DFT results

Co3Sc2Si5 (C2/c) was studied in r2SCAN, where its volume equals 13.6 Å³ per atom.

Mg2MoO4 (Fd-3m) was studied in r2SCAN, where its bulk modulus equals 163 GPa.

WNiSi (Pnma) was studied in r2SCAN, where its volume equals 12.5 Å³ per atom.

Cu4O3 (I41/amd) was studied in r2SCAN+rVV10, where its bulk modulus equals 144 GPa.

Within r2SCAN+rVV10, AgNiPS4 (P42/mbc) is found to have a density of 3.71 g/cm³, an energy above competing phases of 99 meV/atom and a cohesive energy of 3.68 eV/atom.

CaNiO4Sc (P212121) was studied in r2SCAN+U, where its computed band gap equals 0.69 eV.

Within LDA, Al2FePd (Fm-3m) is found to have a volume of 12.3 Å³ per atom.

K2Ag3AuTe3 (C2/m) was studied in r2SCAN+rVV10, where its magnetic moment equals 0.00 μB per atom.

Within r2SCAN, Co3RhSn2Ti2 (Pn-3m) is found to have a magnetic moment of 0.50 μB per atom.

Within r2SCAN, Cs4CI3 (R-3m) is found to have a bulk modulus of 10 GPa.

Ca2F12Li2NdY (P3) was studied in r2SCAN0 (remark: 4f levels left out), where its computed band gap with spin-orbit coupling equals 11.69 eV.

the (100) AuFePd2 surface (I4/mmm) was studied in r2SCAN, where its surface energy equals 1.66 J/m².

BaO5Zr2 (Cmmm) was studied in r2SCAN, where its density equals 5.76 g/cm³, its energy above competing phases equals 100 meV/atom and its cohesive energy equals 7.00 eV/atom.

Within r2SCAN, AlN4TaTi (Pnma) is found to have a magnetic moment of 0.00 μB per atom.

MgPd5P4 (P4/mmm) was studied in r2SCAN+rVV10, where its density equals 7.27 g/cm³, its energy above competing phases equals 174 meV/atom, its cohesive energy equals 4.23 eV/atom and its states at Fermi level equals 0.15 per eV per atom.

Within r2SCAN+rVV10, SiO2 (silicon dioxide) (C2) is found to have a shear modulus of 23 GPa and a Young's modulus of 48 GPa. As measured, SiO2 (amorphous, silica glass) has a shear modulus of 31.2 GPa. As measured, SiO2 (amorphous, vitreous) has a Young's modulus of 73 GPa (298 K).

GeHf3Si (Cmmm) was studied in r2SCAN, where its magnetic moment equals 0.00 μB per atom.

Within r2SCAN+rVV10, GeMoS4Ti (P1) is found to have a density of 4.29 g/cm³, an energy above competing phases of 73 meV/atom and a states at Fermi level of 0.17 per eV per atom.

Co4Si3 (P21) was studied in r2SCAN (remark: the magnetic order is undecided), where its magnetic moment equals 0.39 μB per atom.

ordered BiTe0.5Se2.5 (P-1) was studied in r2SCAN+rVV10, where its volume equals 28.7 Å³ per atom.

Ba2CrN4Sc (Cmcm) was studied in r2SCAN, where its formation energy equals -1.11 eV per atom.

Within r2SCAN+DMFT at 600 K with U = 4 eV and a fixed double counting, LaNi8 (R-3m) (u: 4.0, double counting: fixed, bands: r2scan, kelvin: 600) is found to have a magnetic ions' share of the states at the poorer edge of the gap by DMFT, taken as 0 if there is no gap or a wide band sets it of 0.00 %.

O6Os2Ra (P212121) was studied in r2SCAN, where its magnetic moment equals 0.00 μB per atom.

Within r2SCAN, CdCs3Se5V (C2/m) is found to have a formation energy of -1.12 eV per atom.

Within r2SCAN+rVV10, ordered Mg0.25Hg0.75O (C2/m) is found to have a density of 9.54 g/cm³, an energy above competing phases of 97 meV/atom and a cohesive energy of 2.93 eV/atom.

Within r2SCAN, Y2Sc2ZrP3 (P21/m) (remark: the magnetic order is undecided) is found to have a magnetic moment of 0.06 μB per atom.

Ge2In2S3 (R-3m) was studied in r2SCAN+rVV10, where its formation energy equals -0.51 eV per atom.

Within r2SCAN, AlGa2Mn (P-1) is found to have a largest atomic moment of 3.33 μB, a magnetisation of 0.00 T and a size of the spin polarisation at Fermi level of 0.00 %.

Within r2SCAN, Co3Fe (P4/mmm) is found to have a formation energy of -0.10 eV per atom.

Within r2SCAN, Be2AlPN4 (Pnma) is found to have a density of 3.19 g/cm³, an energy above competing phases of 49 meV/atom and a cohesive energy of 5.47 eV/atom.

Within r2SCAN, FeGaIr2 (Cmcm) is found to have a magnetic moment of 0.00 μB per atom.

Within r2SCAN, AlMo2N5 (P-1) is found to have a largest atomic moment of 1.25 μB, a magnetisation of 0.00 T and a lead of parallel spins over the best other order of -207 meV per magnetic atom.